CCSD(T)//ωB97X-D3(BJ) predicts that the gas-phase dissociative electron attachment e⁻ + ZrMe2 → ZrMe⁻ + CH3 (remark: not checked against measurements; a ground state's spin is unsure) has a thermochemical threshold E_th(0 K) of 2.15 eV.
PBE0-D3(BJ)//ωB97X-D3(BJ) predicts that the gas-phase ion-pair formation e⁻ + P2 → P⁺ + P⁻ + e⁻ (parent molecule: diphosphorus) (remark: not checked against measurements) has a thermochemical threshold E_th(0 K) of 14.55 eV.
r2SCAN-D4//ωB97X-D3(BJ) gives the gas-phase ion-pair formation e⁻ + MoO(acac)2 → Mo(acac)2⁺ + O⁻ + e⁻ (acac: acetylacetonato) (remark: not checked against measurements) a thermochemical threshold E_th(0 K) of 10.22 eV.
CCSD(T)//ωB97X-D3(BJ) predicts that the electron-impact fragmentation of ZrOCl2 gas into the cation ZrCl2⁺ and the atomic anion O⁻ (remark: not checked against measurements) has a thermochemical threshold E_th(0 K) of 13.58 eV.
PBE0-D3(BJ)//ωB97X-D3(BJ) gives the gas-phase dissociative ionization e⁻ + SiH3Et → SiH2Et⁺ + H + 2 e⁻ (remark: not checked against measurements) a thermochemical threshold E_th(0 K) of 10.83 eV.
ωB97M-V//ωB97X-D3(BJ) predicts that the gas-phase dissociative electron attachment e⁻ + Mo(NtBu)2Br → Mo(NtBu)Br⁻ + NtBu (remark: not checked against measurements; far from the other functionals) has a thermochemical threshold E_th(0 K) of 2.89 eV.
r2SCAN-D4//ωB97X-D3(BJ) gives the reaction Ru(C4H6)(CO)2(g) + e⁻ → Ru(C4H6)(CO)(g) + CO⁺(g) + 2e⁻ (ligand: butadiene) (remark: not checked against measurements) a thermochemical threshold E_th(0 K) of 16.00 eV.
B2GP-PLYP-D3(BJ)//ωB97X-D3(BJ) gives the gas-phase dissociative electron attachment e⁻ + SiMe2(OMe) → SiMe(OMe)⁻ + CH3 (remark: not checked against measurements) a thermochemical threshold E_th(0 K) of 2.12 eV.